According to TASK, defect complex V_O + 2 F near the heterointerface of a monoclinic HfO2(001) film on amorphous SiO2 (distance to interface 1 = 0.7 Å, in m-HfO2) (remark: one site in one model; shallow levels aren't counted; includes a wider rearrangement of the stack) has a stable charge with the Fermi level at the VBM of monoclinic HfO2 of 2 e and a stable charge with the Fermi level at the CBM of monoclinic HfO2 of 0.00 e.